Simulation summary

r2SCAN meta-GGA predicts that FePd4 [I4/m] has a formation energy of -0.12 eV per atom.

r2SCAN meta-GGA predicts that K3Th2NpN6 [C2/m] has a formation energy of -1.10 eV per atom.

r2SCAN meta-GGA gives Mo2IrPt [Pmm2] a formation energy of -0.35 eV per atom.

r²SCAN+U gives Li2MgPuO4 [I-4m2] a formation energy of -2.78 eV per atom.